Formula & System & Theory & Remark & Nuclear quadrupole coupling constant C_Q of ⁷¹Ga [MHz] \\
\hline
reduced-density amorphous InGaZnO$_4$ (ρ = 4.75 g cm⁻³) & Ga atom (bonded to 4 O; 3.74 Å from the defect) at interstitial H (charge -1; as a hydroxyl; nearest metals Zn at 2.6 Å, In at 2.8 Å, In at 2.8 Å, Zn at 2.9 Å and Zn at 3.1 Å) & LAK on r2SCAN geometries & such values missed their lab check; a learned potential made the glass; it may ionize in a larger cell; metals trap two of the electrons, and in HSE06 such forms are almost never as stable as charge +1 & -17.8 \\